compound, symmetry, system, theory, mean NN distance [angstrom], minimum first-shell distance around Zr [angstrom], maximum first-shell bond length around zirconium [angstrom]
C2HfZr, #166, sheared by +1.8% between the [0001] and [1-100] axes, GGA-PBEsol, 2.306, 2.318, 2.352